hydroxyl-covered monoclinic ZrO2(-111) with a bridging OH density of 4.5 × 10¹⁴ cm⁻², surface Zr atom (bonded to 6 O, and to Cl of the adsorbate; 1.6 Å below the adsorbate-free surface's top heavy atom) beside reacted SOCl2 (split into OS (on O and Zr), HCl (with H from the slab, on Zr) and Cl (on Zr)), adsorption density 0.75 nm⁻²
functional: r2SCAN on r2SCAN+rVV10 geometries
remark: other products may be lower
Bader atomic charge q(Zr) in the electronic ground state: 2.62 e
atoms-in-molecules (AIM) charge on Zr with the core vacancy present and its charge counted: 2.68 e